Computed values

## amorphous HfO$_2$ surface with an OH density of 6.7 nm⁻², reaction [C7H7N]H* + Hf(NMe2)4 → [C7H7N]Hf(NMe2)3* + HNMe2 (Hf(NMe2)4 = tetrakis(dimethylamido)hafnium) at a full inhibitor layer of p-toluidine (bound by toluidine + OH* → C7H8N* + H2O; 4.2 per nm²), less one molecule per cell,, 1.19 nm² periodic slab, gas held at 10 Pa
transition-state theory on ωB97M-V//r2SCAN+rVV10 results
remark: not checked against measurements; an unconfirmed saddle; one patch of a glass that a learned potential made; other bonds change too; with estimated vibrations
Arrhenius activation energy of the reaction from the adsorbed state at 250 °C: 1.99 eV
log10 of the rate constant from the adsorbed state in s⁻¹ at 250 °C: -10.1
base-10 logarithm of the reverse rate coefficient in s⁻¹ at 250 °C: 7.7
base-10 logarithm of the reactive sticking coefficient, 250 °C: -19.5

## TiN(111), with a full layer of NH in the places of the next N, reaction N-H* + MoOCl4 → N-MoOCl3* + HCl, 0.93 nm² cell, gas at 10 Pa
transition-state theory on optB88-vdW//r2SCAN+rVV10 results
remark: r2SCAN+rVV10 missed its lab check on sticking probabilities; crowded by its periodic images; its electronic state is in doubt; the adsorbed molecule is an ion; the path was followed in a higher electronic state; the saddle may be that of another motion
Arrhenius activation energy of the reaction from the adsorbed state at 250 °C: 2.11 eV
log10 of the rate constant from the adsorbed state in s⁻¹ at 250 °C: -6.2

## amorphous SiO2 with 4.1 OH per nm², reaction O-H* + TiBr4 → O-TiBr3* + HBr at a full inhibitor layer of (dimethylamino)trimethylsilane (bound by SiMe3(NMe2) + H* → SiC3H9* + C2H7N; 2.8 per nm²), less one molecule per cell,, 1.45 nm² cell, gas at 10 Pa
transition-state theory on r2SCAN+rVV10 results
remark: not checked against measurements; one patch of a glass that a learned potential made; the slab has a lower form; with estimated vibrations
Arrhenius activation energy of the reaction from the adsorbed state at 400 °C: 0.67 eV
log10(A / s⁻¹) for the reaction from the adsorbed state at 400 °C: 12.8
log10 of the rate constant from the adsorbed state in s⁻¹ at 400 °C: 7.8
base-10 logarithm of the reverse rate coefficient in s⁻¹ at 400 °C: 9.2
Arrhenius activation energy for product desorption into the gas phase at 400 °C: 0.25 eV
log10 of the prefactor of desorption of the gaseous product in s⁻¹ at 400 °C: 14.9

## bare W(110) surface, reaction ZrCp(NMe2)3 → C11H22N3Zr* + H* (by C-H scission; ZrCp(NMe2)3 = (cyclopentadienyl)tris(dimethylamido)zirconium) at a full inhibitor layer of aniline (bound by aniline → C6H6N* + ½ H2; 2.7 per nm²), less one molecule per cell,, 1.48 nm² periodic slab, gas held at 10 Pa
transition-state theory on r2SCAN+rVV10 results
remark: not checked against measurements; with estimated vibrations
Arrhenius activation energy of the reaction from the adsorbed state at 250 °C: 0.80 eV
log10(A / s⁻¹) for the reaction from the adsorbed state at 250 °C: 13.1
log10 of the rate constant from the adsorbed state in s⁻¹ at 250 °C: 5.3
base-10 logarithm of the reverse rate coefficient in s⁻¹ at 250 °C: 3.6
base-10 logarithm of the reactive sticking coefficient, 250 °C: -1.0

## bare Ru(0001) surface, reaction Ru(tmm)(CO)3 → C7H5O3Ru* + H* (by C-H scission; Ru(tmm)(CO)3 = tricarbonyl(trimethylenemethane)ruthenium) at a full inhibitor layer of butanoic acid (bound by nPrCOOH → C4H7O2* + ½ H2; 6.3 per nm²), less one molecule per cell,, 1.57 nm² periodic slab, gas held at 10 Pa
transition-state theory on r2SCAN+rVV10 results
remark: not checked against measurements; from a constrained structure, not a true saddle; the inhibitors move aside, over an unknown barrier; the top may be a constrained point on the way into the layer; with estimated vibrations
Arrhenius activation energy of the reaction from the adsorbed state at 250 °C: 1.92 eV
log10(A / s⁻¹) for the reaction from the adsorbed state at 250 °C: 12.1
log10 of the rate constant from the adsorbed state in s⁻¹ at 250 °C: -6.5
base-10 logarithm of the reverse rate coefficient in s⁻¹ at 250 °C: 2.2
base-10 logarithm of the reactive sticking coefficient, 250 °C: -21.5